Al(110) slab, initially bare, with O surface coverage of 2.2 atoms per square nanometre, 0.90 nm² cell by r2SCAN+rVV10 (remark: from a provisional projection) → mean O-Al ICOHP (added O bonded to 3 Al) -5.02 eV, mean O-Al bond order ICOBI (added O bonded to 3 Al) 0.49
the aqueous cleavage of the Ga-Sb bond of Ga(OH)2(H2O)-SbH2 (a cluster model of GaSb) by HCl, 3 further explicit waters, etchant at 1 mol/L, its parts already together, a path on which the metal first binds the new group by ωB97M-V/SMD//B3LYP-D4 (remark: this method missed its lab check; includes the metal's uptake of water; the metal may hold too few waters) → electronic energy of the reactant complex relative to the separated reactants -102.3 kJ/mol, electronic energy of the first transition state relative to the separated reactants (Ga-Cl forms) -81.3 kJ/mol, electronic energy of the first intermediate relative to the separated reactants (with the bond whole and a new group other than water on the metal) -113.9 kJ/mol, electronic energy of the second transition state relative to the separated reactants (2 H transfers) 3.2 kJ/mol, electronic energy of the second intermediate relative to the separated reactants (with the bond whole and a new group other than water on the metal) -39.2 kJ/mol, electronic energy of the third transition state relative to the separated reactants (Ga-O forms and Ga-Sb breaks) -34.9 kJ/mol
CH2CH* + O* → C2H2* + OH* step on the (321) surface of Mo by optB88-vdW//rev-vdW-DF2 (remark: not checked against measurements) → reaction energy (each species adsorbed separately) -0.19 eV
2H-MoS2 [P63/mmc], interstitial P by HSE06 (remark: a lower state may be missing; this method missed its lab check) → transition level above valence band (0/-1) 0.17 eV, transition level below conduction band (0/-1) 1.28 eV
low-density a-InGaZnO4 model with ρ = 5.24 g·cm⁻³, Zn atom (bonded to 4 O at 1.90 to 2.28 Å), defect-free, quenched sample 7 by LAK on r2SCAN geometries (remark: such values missed their lab check; a learned potential made the glass) → quadrupole coupling C_Q of ⁶⁷Zn 29.9 MHz
Ru(0001)-supported Nb6 cluster, lowest heaped or upright form by r2SCAN+rVV10 → shortest Nb-Nb distance within the cluster 2.60 Å, shortest distance to a surface Ru atom 2.35 Å, net Bader charge on the cluster 3.06 e, net Hirshfeld spin moment on the cluster 0.0 μB, adhesion energy against the free cluster frozen in this shape (positive if bound) 22.54 eV
amorphous In-Ga-O with In:Ga = 1:2, O atom (bonded to 1 In and 2 Ga; 3.22 Å from the defect) (the lower in coupling of 2 such) at an O vacancy holding one H (charge +1; as H on metal; the missing O was bonded to 1 In and 2 Ga; nearest metals Ga at 1.9 Å, Ga at 2.0 Å, In at 2.3 Å, In at 3.3 Å and Ga at 3.5 Å) by LAK on r2SCAN geometries (remark: such values missed their lab check; a learned potential made the glass) → quadrupole coupling C_Q of ¹⁷O -5.18 MHz
gas-phase dissociation WCp(CO)2(NO) → W(CO)2(NO) + Cp by B2GP-PLYP-D3(BJ)//ωB97X-D3(BJ) (remark: not checked against measurements; spin-contaminated) → bond dissociation energy at 0 K 6.21 eV
SiCl4 adsorbed on hydroxylated α-Al2O3(0001), with 15.3 bridging OH per nm², coverage 0.73 per nm², intact by ωB97M-V//r2SCAN+rVV10 (remark: not checked against measurements) → adsorption energy (negative if bound) -0.49 eV
amorphous indium gallium zinc oxide with an atomic ratio of In:Ga:Zn = 3:2:1, In atom (neighbours O at 2.12, 2.14, 2.16, 2.16 and 2.43 Å; nearest metal Ga at 3.06 Å; 2.77 Å from the defect) at an O vacancy holding one H (charge 0; as H on metal; the missing O was bonded to 1 In, 1 Ga and 1 Zn; nearest metals Ga at 1.9 Å, In at 2.0 Å, Zn at 2.3 Å, In at 2.8 Å and Ga at 3.0 Å) by HSE06 on r2SCAN geometries (remark: not checked against measurements; a learned potential made the glass; it may ionize in a larger cell; this method's Ga and In couplings were 30 to 70% too small in two measured radicals; the isotropic part lacks core polarization; this form is never the stable one in HSE06) → isotropic ¹¹⁵In hyperfine coupling 847 MHz, principal ¹¹⁵In hyperfine value (smallest in size) 820 MHz, principal ¹¹⁵In hyperfine value (middle in size) 823 MHz, principal ¹¹⁵In hyperfine value (largest in size) 898 MHz
polar orthorhombic (Pca21) ZrO2 with Ca on 3.12% of the cation sites and Ta on 6.25% of the cation sites, stress-free, one quasi-random Zr29Ta2CaO64 cell, uniform polarization reversal through the tetragonal structure by PBEsol (remark: not checked against measurements) → switching barrier 40.8 meV per formula unit, energy of the reversed state relative to the start, with the dopants left in place -3.0 meV per formula unit, spontaneous polarization (half the charge switched along c) 54.5 μC/cm²
native oxide of molybdenum, modeled as amorphous MoO3 with 4.1 OH per nm², reaction [C6H6N]* + Hf(NMe2)4 → NMe2* + [C6H6N]Hf(NMe2)3 (Hf(NMe2)4 = tetrakis(dimethylamido)hafnium) at a full inhibitor layer of aniline (bound by aniline + OH* → C6H6N* + H2O; 2.7 per nm²), 1.46 nm² cell, gas at 10 Pa by transition-state theory on optB88-vdW//r2SCAN+rVV10 (remark: not checked against measurements; a structure isn't fully relaxed; an inhibitor lifts off the surface, over an unknown barrier; from a constrained structure, not a true saddle; its electronic state is in doubt; one patch of a glass that a learned potential made; with estimated vibrations) → log10 of the rate constant of the reaction from the adsorbed state in s⁻¹ (250 °C) 4.3
gaseous ZnEt(NEt2), name: (diethylamido)(ethyl)zinc by ωB97X-D3(BJ) → Zn-C distance (center to ligand) 1.942 Å, Zn-N distance 1.825 Å, C-Zn-N angle 178 degrees
neodymium-doped wurtzite AlN (25% of cation sites), stress-free, one quasi-random Al36Nd12N48 cell by r2SCAN (remark: the same calculation in r2SCAN+rVV10 missed its lab check) → electromechanical coupling kt² 5.2 %
hydroxylated monoclinic ZrO2(-111), with 4.5 bridging OH per nm², bis(ethylcyclopentadienyl)ruthenium adsorbed on a full inhibitor layer of butanal (bound by butanal + H* → C4H9O*; 3.0 per nm²), less one molecule per cell,, 1.33 nm² cell, gas at 10 Pa by transition-state theory on optB88-vdW//r2SCAN+rVV10 (remark: not checked against measurements; with estimated vibrations) → log10 of the equilibrium fractional coverage by the intact molecule, ignoring reactions (250 °C) -2.2
gas-phase dissociative ionization e⁻ + Rh(OMe)3 → Rh(OMe)2 + OCH3⁺ (rearranged) + 2 e⁻ by PBE0-D3(BJ)//ωB97X-D3(BJ) (remark: not checked against measurements) → thermochemical threshold energy at 0 K 9.46 eV
am-Ga2O3, Ga atom (neighbours O at 1.84, 1.84 and 1.85 Å; nearest metal Ga at 3.03 Å; 1.67 Å from the defect) with the most spin in its sphere at an O vacancy (charge +1; the missing O was bonded to 3 Ga; nearest metals Ga at 1.7 Å, Ga at 1.9 Å, Ga at 2.1 Å, Ga at 3.0 Å and Ga at 3.5 Å) by HSE06 on r2SCAN geometries (remark: a learned potential made the glass; this form is never the stable one in HSE06) → net s spin on the atom (in its PAW sphere) 0.090 electrons, net p spin on the atom (in its PAW sphere) 0.097 electrons, net d spin on the atom (in its PAW sphere) 0.012 electrons
a free-standing (011) film of 8 cation layers cut from polar orthorhombic (Pca21) Hf0.5Zr0.5O2, polar axis c, Hf and Zr in alternate planes, with 2 × (OH⁻ added on the positive face and H⁺ added on the negative face) per 37 Å² cell by PBEsol on r2SCAN+rVV10 geometries (remark: not checked against measurements) → energy of the crystal that it was cut from relative to the bulk monoclinic (P21/c) phase 55.2 meV per cation
CaHg2 [P6/mmm], r2SCAN structure by PBEsol + Boltzmann transport with a constant relaxation time (remark: the same calculation in r2SCAN missed its lab check on Hall coefficients for a constant mean free path) → ordinary weak-field Hall coefficient at 295 K (negative if electron-like) (field along a) 1.23 ×10⁻¹⁰ m³/C, ordinary weak-field Hall coefficient at 295 K (negative if electron-like) (field along c) 14.2 ×10⁻¹⁰ m³/C, ordinary weak-field Hall coefficient at 295 K (negative if electron-like) (averaged over directions) 5.54 ×10⁻¹⁰ m³/C
gaseous Co(SiH3)(CO)3⁻, doublet, anion of: tricarbonyl(silyl)cobalt by ωB97X-D3(BJ) → Co-Si distance 2.269 Å, Co-C distance (center to ligand) 1.766 Å, C-Co-C angle 120 degrees, C-Co-Si angle 90 degrees
amorphous indium gallium zinc oxide with an atomic ratio of In:Ga:Zn = 2:1:3, O atom (bonded to 1 In and 3 Zn at 1.96 to 2.12 Å), defect-free, quenched sample 1 by r2SCAN with semicore states (remark: such values missed their lab check; a learned potential made the glass) → quadrupole coupling C_Q of ¹⁷O 1.63 MHz
isolated neutral Mg–Lu atom pair, lowest electronic state found, relative to the separate atoms by scalar-relativistic LDA (remark: not checked against measurements) → interaction energy (0.6 Å apart) 667.7 eV, interaction energy (0.7 Å apart) 384.9 eV, interaction energy (0.8 Å apart) 236.7 eV, interaction energy (0.9 Å apart) 153.8 eV, interaction energy (1 Å apart) 102.7 eV, interaction energy (1.1 Å apart) 69.36 eV
reaction Co(Me-amd)2* → Co(CH3NC(CH3)NCH2)(Me-amd)* + H* on Al/Co-terminated CoAl(110), Me-amd: N,N'-dimethylacetamidinate by rev-vdW-DF2 (remark: this method missed its lab check) → activation barrier from the adsorbed reactant 0.55 eV, energy of the transition state relative to the gas-phase reactant -3.13 eV
4-hydroxypent-3-en-2-one (acetylacetone enol) adsorbed on the bare In0.5Ga0.5As (110) facet, coverage 0.69 per nm², intact by ωB97M-V//r2SCAN+rVV10 (remark: the same calculation in r2SCAN+rVV10 missed its lab check; the alloy is an ordered stand-in) → adsorption energy (negative if bound) -1.17 eV